Calculated properties

| crystal | functional | remark | relative energy of substitutional F, referenced to the most stable F state there [eV] | energy difference between interstitial F and the most stable state of F there [eV] |
|---|---|---|---|---|
| F diffusion along the Σ5 (001) twist grain boundary in bcc Mo | RPBE | the same calculation in r2SCAN missed its lab check | 0.38 | 0.00 |